{"formula": "In6Te4SeS", "sg": "Cm, monoclinic", "xc": "PBEsol+D3(BJ)", "calculated band gap [eV]": 0.35}